Simulation summary

## Mo$_{4}$S$_{7}$Te (R3m, rhombohedral)
optB88-vdW results
density of states within about 0.4 eV of the Fermi level: 0.595 states/eV per atom

## K3Mg2BiO6 (C2/m)
PBEsol results
formation energy: -1.80 eV/atom

## Sc$_{2}$S (P6$_{3}$mc, hexagonal)
r2SCAN+D3(BJ)-ATM results
volume: 20.4 Å³/atom

## Ni2GeO4 (Fd-3m)
HSE06 results
calculated band gap: 3.78 eV

## ScAlN$_{2}$ (P4/mmm, tetragonal)
DD-r2SCANH results
calculated smallest direct gap: 1.789 eV

## ScCu2AlO4 (P-3m1)
LDA results
electron effective mass: 0.61 m_e

## AuAlTe$_{2}$ (I$\bar{4}$2d, tetragonal), fixed AuGaTe$_{2}$ cell
MACE-MPA-0 (machine-learned potential) results
lowest optical phonon at the zone centre (negative if imaginary): 18.32 cm⁻¹

## Mo$_{3}$S$_{3}$Se$_{2}$Te (P3m1, trigonal)
GFN1-xTB (tight binding) results
remark: doubtful: it relaxed to a cell whose proportions differ from the given one's by over 8%
bulk modulus: 46 GPa